Simulation summary

scandium orthoniobate in C2/c, (010)-oriented surface, thickness t = 15.7 Å by DFT-r2SCAN (remark: doubtful: the cells may differ in a second way, such as a distortion that only some of them made, so their differences needn't come from the stated change) => E$_{vac}$ − E$_{CBM}$ 3.38 eV
TiNi2Al5 in I4/mmm by MEAM (force field) (remark: doubtful: it relaxed to a cell whose proportions differ from the given one's by over 8%) => minimum optical phonon frequency ω$_{min}$ at the Γ point (imaginary modes negative) 165.2 cm-1
Pb$_2$AlTaO$_6$ in Fm-3m, neutral lead vacancy (V$_\text{Pb}$), supercell size: 30 atoms by DFT-PBEsol => computed widest DOS gap near the Fermi level E$_F$ 2.919 eV, computed HOMO-LUMO energy gap ΔE$_{HL}$ 0.000 eV
UCdO4 in Cmmm, (010) surface, 10.6 Å film by DFT-r2SCAN => E$_{vac}$ − E$_{CBM}$ 4.90 eV
Co$_2$Ge$_3$O$_8$ in C2/m, substitutional antimony on the germanium site (Sb$_\text{Ge}$) (site 2 of 2), site fraction 1/6 by DFT-HSE06 (remark: doubtful: the moment doesn't fit the electron count, so bands are partly filled on this k-mesh) => computed widest DOS gap near the Fermi level E$_F$ 2.387 eV, computed HOMO-LUMO energy gap ΔE$_{HL}$ 0.000 eV, net magnetic moment of the simulation cell (spin only) 11.25 Bohr magnetons, max. atomic spin moment m$_s$ 2.704 Bohr magnetons
Ag$_2$Mn$_2$TiSe$_6$ in P-31m by DFT-r2SCAN => mean atomic volume 21.3 Å^3/atom
In$_6$N$_2$AsPSb$_2$ in Cm by DFT-PBEsol => As–neighbour distance averaged over the 4 closest atoms 2.581 Å, P–neighbour distance averaged over the 4 closest atoms 2.512 Å
TiMnRhSn in F-43m, neutral antisite rhodium on the manganese sublattice (Rh$_\text{Mn}$), relative to the pure elements, supercell of 32 atoms by DFT-r2SCAN (remark: doubtful: it includes the strain energy of another functional's geometry) => ΔE$_f$ -0.14 eV
Ti$_5$Fe$_4$Rh in P4/mmm, (110)-oriented surface, thickness t = 8.3 Å by DFT-r2SCAN (remark: doubtful) => surface energy σ 2.27 J m⁻²
ordered In$_{0.25}$Al$_{0.75}$P$_{0.75}$Sb$_{0.25}$ in Pm by DFT-HSE06 => computed band gap 1.24 eV
Ba2Ag3PdZn4 in C222 by DFT-HSE06 => formation energy from the elements -0.28 eV per atom
Sr$_4$Bi$_2$O in P2$_1$/m, substitutional hydrogen on the oxygen site (H$_\text{O}$), site fraction 1/4 by DFT-PBEsol => net magnetic moment of the simulation cell (spin only) 0.926 Bohr magnetons, max. atomic spin moment m$_s$ 0.011 Bohr magnetons
ordered Mg$_{0.25}$Hg$_{0.5}$Zn$_{0.25}$Te in R3m, (11-20)-oriented surface, thickness t = 4.5 Å by r2SCAN+D4 (remark: doubtful: it includes the strain energy of another functional's geometry) => surface energy σ 0.26 J m⁻²
Zr$_3$SSe$_4$Te in P3m1 by rev-vdW-DF2 => density of states N(E) averaged over approximately E$_F$ ± 0.4 eV 0.172 states/eV per atom
MgV$_2$O$_4$ in R3m, neutral magnesium vacancy (Vac$_\text{Mg}$) (4-fold site), supercell size: 28 atoms by DFT-PBEsol => average outward relaxation of the first-neighbor shell around the defect 0.082 Å, maximum atomic displacement in the host lattice 0.172 Å
Ba$_2$Pd$_6$SiP in R-3m, neutral carbon in an interstitial position (C$_\text{i}$), relative to the pure elements, supercell of 30 atoms by DFT-r2SCAN => ΔE$_f$ 2.05 eV